cobalt monoboride (space group Pnma); r2SCAN (remark: doubtful); density of states within about 0.2 eV of the Fermi energy: 0.181 states/eV per atom
Ni$_2$Sn$_3$O$_8$ (space group C2); PBE+U; largest on-site spin moment: 1.770 μ_B